Calculated properties

We ran r2SCAN+rVV10 on the reaction CoCp2 → C10H9Co* + H* (by C-H scission; CoCp2 = bis(cyclopentadienyl)cobalt) at a full inhibitor layer of butanethiol (bound by BuSH → C4H9S* + ½ H2; 5.7 per nm²), less one molecule per cell, on bare (0001) face of ruthenium (surface cell area 1.57 nm²) (remark: the inhibitors move aside, over an unknown barrier) and found that its Bader charge of the reacting Ru atom at the transition state is 0.09 e, its Bader charge of the reacting C atom at the transition state is -0.26 e and its Bader charge of the reacting H atom at the transition state is -0.03 e.